DFT results

Q: What does DFT (r2SCAN) give for BaAl2ZrO6 in No. 15?
A: The V/N is 14.1 Å3/atom.

Task: estimate the DFT (r2SCAN) result for Ba2CaRuSb3 in P1.
Answer: V/N 32.9 Å3/atom

Q: What does DFT (r2SCAN) give for NbCoAl in Imma?
A: The V/N is 14.1 Å3/atom.

Task: estimate the r²SCAN+rVV10 result for CrRuO5 in Immm.
Answer: V/N 10.9 Å3/atom